Calculated properties

thermal ALD of Ni on Ni(111) from Ni(iPr-dad)2, then CH3CH2I, then H2, doses: 10 Pa for 2 s then 100 Pa for 10 s then 100 Pa for 10 s, with 5 s purges, iPr-dad: 1,4-diisopropyl-1,4-diazabutadiene by a mean-field microkinetic model on rev-vdW-DF2 (worse than guessing on published processes) (remark: this model missed its lab check; the model has no sink for the precursor's carbon, so any that stays limits growth; no sign that the precursor is stable; the precursor may go on decomposing, so the real window may end far lower; the film may be impure) => upper temperature limit of the ALD window (scanned from 50 to 400 °C) 400 °C